{"formula": "SrYPd2Al4", "sg": "Amm2", "xc": "DFT-r2SCAN", "unscreened Drude plasma frequency ħω_p [eV]": 3.96, "minimum Drude plasma frequency over polarization directions [eV]": 3.50, "lowest-energy plasmon [eV]": 13.59, "quasi-static Q_LSPR (−ε1/ε2) at 633 nm": 0.06, "solar absorptance of an opaque sample [%]": 42, "daylight transmission at 10 nm thickness [%]": 29}
{"formula": "In2Sn2Bi", "sg": "I4/mmm", "xc": "r2SCAN+rVV10", "unscreened Drude plasma frequency ħω_p [eV]": 8.22, "minimum Drude plasma frequency over polarization directions [eV]": 6.85, "lowest-energy plasmon [eV]": 12.17, "quasi-static Q_LSPR (−ε1/ε2) at 633 nm": 0.91, "solar absorptance of an opaque sample [%]": 16, "daylight transmission at 10 nm thickness [%]": 9}